{"formula": "one added water molecule (whole or as two hydroxyls) in amorphous InGaZnO4 of low density (5.53 g/cm³)", "case": "at a site beside a void where it rests at charge 0 as two hydroxyls, with O bonded to Ga at 1.97 Å, In at 2.15 Å, and O bonded to Ga at 1.93 Å, In at 2.16 Å", "xc": "HISS", "remark": "a learned potential made the glass; not checked against measurements, and a related check on crystals missed; one site in one model", "reaction energy for dissociation of the molecule into two hydroxyls [eV]": -0.11}